Simulation summary

[SevenNet-l3i5 (machine-learned potential)] Co3Cu5 (P2/m): Hill-averaged shear modulus GH = 58.74 GPa, modulus of elasticity (Hill average) = 160.5 GPa, highest Gamma-point phonon wavenumber of the calculated cell = 279.9 cm-1, ν_VRH = 0.366, isotropic aggregate VP = 5.566 km s⁻¹, S-wave velocity of the polycrystalline material = 2.558 km s⁻¹
[DFT-PBEsol] Ti4CuGa5 (P4/m): E_f = -0.5 eV per atom
[DFT-PBEsol] TiMnRhCo (F-43m): density of states within about 0.2 eV of the Fermi energy = 0.450 states/eV per atom, average electron speed at the Fermi level = 2.965 10⁵ m/s, near-EF spin polarization = 18.16 %, maximum site-projected spin moment = 3.289 μ_B
[vdW-DF2] Hf2Si (P-62m), (10-10) surface, 18.8 Å film: work function = 3.5 eV